First-principles data

At the r2SCAN+rVV10 level, a Fe substitutional on Pb in scrutinyite (PbO2) (1 out of 8) shows an energy of substitution of -0.31 eV. According to PET-MAD-S 1.6 (machine-learned potential), an Al substitutional on B in orthorhombic W2NiB2 (space group No. 71) (1 out of 14) has an energy of substitution of 2.32 eV. According to PET-OMat-S (machine-learned potential), a P substitutional on S in orthorhombic Lu2S2Te (space group No. 71) (1 out of 10) has an energy of substitution of 2.30 eV. According to SCAN+rVV10, Ca substituting for Ag in AgBi2O3F (space group P21/m) (1 in 4) (remark: doubtful: it includes the strain energy of another functional's geometry) has an energy of substitution of -4.01 eV. According to r2SCAN+rVV10, a N substitutional on O (next to 3 Cd and 1 Zn) in rhombohedral CdZnO2 (space group No. 160) (1 out of 16) has an energy of substitution of 4.65 eV. According to optB86b-vdW, a Sn substitutional on Sb (site 5 of 5) in triclinic Ga5AlPSb5 (space group No. 1) (1 out of 10) (remark: doubtful: it includes the strain energy of another functional's geometry) has an energy of substitution of 0.74 eV. According to GGA-PBEsol, an Al substitutional on Ga in rhombohedral Ba2Au6ZnGa (space group No. 166) (1 out of 4) has an energy of substitution of -0.37 eV. At the HSE06 level, a W substitutional on Mo in Chevrel-phase Mo3Se4 (1 out of 12) (remark: doubtful: the cell isn't fully relaxed) shows an energy of substitution of 0.43 eV. According to HSE06, a Ga substitutional on Hg (site 3 of 3) in trigonal Hg3Zn5S6Se2 (space group No. 156) (1 out of 9) (remark: doubtful: it includes the strain energy of another functional's geometry) has an energy of substitution of -0.09 eV. At the HSE06 level, Ge substituting for Ga in SrCaPdGa (space group C2) (1 in 7) (remark: doubtful: it includes the strain energy of another functional's geometry) shows an energy of substitution of -0.29 eV. At the LDA level, a P substitutional on Si in rhombohedral GeSiC3 (space group No. 166) (1 out of 8) (remark: doubtful: it includes the strain energy of another functional's geometry) shows an energy of substitution of 1.24 eV. At the r²SCAN level, a Br substitutional on Te (site 3 of 3) in monoclinic MgZn2Te3 (space group No. 9) (1 out of 18) shows an energy of substitution of 1.17 eV.